compound  system  theory  remark  ⁵⁷Fe isotropic HFC constant [MHz]  axial component T of the ⁵⁷Fe hyperfine tensor (A∥ = a_iso + 2T) [MHz]
monoclinic Ga2O3  Fe_Ga–Li_Ga complex, charge +1, spin 3, on the Ga site with 4 O at a mean 1.84 Å and the Ga site with 6 O at a mean 2.00 Å, about C1 symmetry, nucleus: Fe with 6 O at 1.71 to 2.13 Å, part of the defect and with the most spin  r²SCAN on HSE06 geometries  transition-metal guests' couplings missed their lab check; the orbital term is left out, and may be large  -9.80  -2.81